DFT results

Crystal, Symmetry, System, Method, Remark, E_vac − EF [eV]
tantalum(IV) telluride, P6̄m2, "freestanding sheet, N = 4 layers", r2SCAN meta-GGA, "doubtful: the cells may differ in a second way, such as a distortion that only some of them made, so their differences needn't come from the stated change", 5.1